Compound	Symmetry	Functional	Remark	Formation energy [eV atom⁻¹]
AlGa3P3As	#25	LDA	doubtful: it includes the strain energy of another functional's geometry	-0.40
RbSbO2	#15	r2SCAN+D3(BJ)-ATM	-	-1.66
Au2PdMg8	#71	r2SCAN+SOC	doubtful: it includes the strain energy of another functional's geometry	-0.43
Ta2S	#129	HSE06+D3(BJ)	doubtful: it includes the strain energy of another functional's geometry	-0.79
CoMnTiGe	#216	optPBE-vdW	doubtful: it includes the strain energy of another functional's geometry	-0.42
Al5Sb3Se3	#25	r2SCAN	-	-0.56
Ti2NbSe6	#12	SevenNet-0 (machine-learned potential)	doubtful: it includes the strain energy of another functional's geometry	-1.02
Zn3Au4Pd2Mg3	#44	r2SCAN	-	-0.51
orthorhombic cadmium diphosphide	-	r2SCAN	-	-0.20
Pb4Sr4S4TeSe3	#160	r2SCAN	-	-1.49
Sc2InSe	R-3m	r2SCAN+SOC	doubtful: it includes the strain energy of another functional's geometry	-1.15
Sc2Te3	P21/m	HSE06	-	-1.46